DFT results

[DFT (r2SCAN)] LaNiTe4Y3 (R3m, rhombohedral): density = 6.47 g/cm³, energy above competing phases = 154 meV/atom, cohesive energy = 4.67 eV/atom, states at Fermi level = 0.58 per eV per atom
[hybrid DFT (HSE06)] Ga4SiS4 (I-4): net moment = 0.00 μB per atom
[hybrid DFT (HSE06)] RbLi2I2Br (Pmn21): calculated band gap = 5.10 eV
[DFT (r2SCAN)] BiF4Rb (Ama2, orthorhombic), (0 1 0)-oriented surface: ionization potential = 6.70 eV
[DFT (r2SCAN)] LiSiC2 (I-4m2): bulk modulus = 82 GPa
[hybrid DFT (HSE06)] AgF3Pb (Pnma, orthorhombic), carriers: both: complexity factor of the holes in HSE06 = 1.0, assured complexity factor of the holes in HSE06 = 1.0, least vertical distance from the holes' band to the next, near its edge, in HSE06 = 0.29 eV, greater of the two carriers' density-of-states masses in HSE06 = 1.01 mₑ
[r2SCAN with the coupling to phonons] WIrPt (Imm2): Sommerfeld coefficient γ in r2SCAN = 5.43 mJ/(mol K²)
[r2SCAN+rVV10] OsS6V2 (P6_3/mcm, hexagonal): density = 5.14 g/cm³, energy above competing phases = -21 meV/atom, cohesive energy = 5.01 eV/atom
[DFT (r2SCAN)] Au3ClCs4 (I4/mmm, tetragonal): net moment = 0.00 μB per atom
[DFT (PBEsol)] Li3Ir2 (P63/mmc): net moment = 0.00 μB per atom
[an independent-particle absorption spectrum (r2SCAN, shifted to HSE06's gap)] CuHNb2S4 (Pmma, orthorhombic), gap: HSE06, wavelength: 589, thickness: 30: calculated height of the onset of absorption above the band gap = 0.37 eV, refractive index at 589 nm = 3.68, birefringence at 589 nm = 0.868
[an optimally tuned hybrid (PBE-based, with a spin-orbit correction)] Ba2O6PbTi (Fm-3m, cubic): calculated excess of the least direct gap over the band gap, by the optimally tuned hybrid = 0.06 eV